Computed values

[rev-vdW-DF2] Al2Cu (Cmmm): mean density of states in a window of roughly ±0.2 eV centred on EF = 0.348 states/eV per atom